DFT results

r²SCAN+rVV10 with HSE06 band edges gives PbSe(100) covered by Li2AgSb(100) a valence band offset of the film with respect to the substrate of 1.43 eV and a conduction band offset of the film with respect to the substrate of 1.79 eV.
r²SCAN+rVV10 predicts that a film of LaAsTe(001) on SrHfO3(101) has a work per unit area to separate the interface into two free surfaces of 1.42 J m⁻², a minimum atom–atom distance between film and substrate of 2.54 Å and a dipole potential step across the interface of 1.65 eV.
r²SCAN+rVV10 gives Im-3m Nb(111) on Fd-3m HfW2(111) a work per unit area to separate the interface into two free surfaces of 5.65 J m⁻², a minimum atom–atom distance between film and substrate of 2.68 Å and a CPD of -1.24 eV.
DFT (r2SCAN) predicts that a (31-1) slab of Ti5N2 (C2/c) has an electron work function of 3.05 eV.
r²SCAN+rVV10 predicts that a film of CaSe(100) on LiZnP(110), fit 2 has a work per unit area to separate the interface into two free surfaces of 0.734 J m⁻², a minimum atom–atom distance between film and substrate of 2.55 Å and a dipole potential step across the interface of -0.494 eV.
r²SCAN+rVV10 gives a film of Fe(110) on ZrGe2(001) a work per unit area to separate the interface into two free surfaces of 3.10 J m⁻², a minimum atom–atom distance between film and substrate of 2.30 Å and a CPD of 0.742 eV.
r²SCAN+rVV10 with HSE06 band edges gives R-3m SrNiF6(11-20) on R-3m CuRhO2(01-12) a valence band offset of the film with respect to the substrate of -2.40 eV and a conduction band offset of the film with respect to the substrate of -0.860 eV.
r²SCAN+rVV10 predicts that the (010) surface of RaGeS3 (P21/c) (remark: perhaps lowered by a distortion) has a surface energy σ of 0.50 J m⁻².